DFT results

Compound, Symmetry, System, Theory, Remark, Result
ScAgGe, P-6m2, "(11-20) surface, 8.6 Å thick layer", r2SCAN+SOC, -, "near-Fermi-level density of states (DOS, window half-width ≈ 0.2 eV) 0.503 states/eV per atom"
TaPd2, Immm, "(100) surface, 5.7 Å film", r²SCAN, -, "near-Fermi-level density of states (DOS, window half-width ≈ 0.2 eV) 1.071 states/eV per atom"
MnRhPtAl, F-43m, "(110) surface, 8.6 Å thick layer", GGA-PBEsol, -, "near-Fermi-level density of states (DOS, window half-width ≈ 0.2 eV) 0.458 states/eV per atom; degree of spin polarisation around E_F 1.12 %; largest local magnetic moment (spin contribution) 3.800 μ_B"
TiTaCo2, P4/mmm, "(110) surface, 8.0 Å film", r²SCAN, -, "near-Fermi-level density of states (DOS, window half-width ≈ 0.2 eV) 0.826 states/eV per atom"
Pd6NiIn5, Immm, "(001) surface, 12.9 Å film", BEEF-vdW, -, "near-Fermi-level density of states (DOS, window half-width ≈ 0.2 eV) 0.476 states/eV per atom"
TiPtAu, I4mm, "(110) surface, 4.7 Å thick layer", HSE, -, "near-Fermi-level density of states (DOS, window half-width ≈ 0.2 eV) 0.471 states/eV per atom"
Cu3In2, P-3m1, "(0001) surface, 5.4 Å film", HSE, doubtful, "near-Fermi-level density of states (DOS, window half-width ≈ 0.2 eV) 0.382 states/eV per atom"
La4AsTe3, R-3m, "(10-10) surface, 5.1 Å thick layer", SG4, -, "near-Fermi-level density of states (DOS, window half-width ≈ 0.2 eV) 0.644 states/eV per atom"